DFT results

HgZn2S2Te [Imm2], (100) surface, d_slab = 4.0 Å | r2SCAN | electron affinity 3.49 eV
ordered PbS0.25Se0.75 [C2/m], (010) surface, d_slab = 10.7 Å | PBEsol | electron affinity 4.34 eV
C [Fd-3m], (111) surface, 4.1 Å film, hydrogen-capped | optB88-vdW | electron affinity 1.46 eV
MgHg2S3 [Imm2], (010) surface, 12.3 Å film | revTPSS | electron affinity 4.76 eV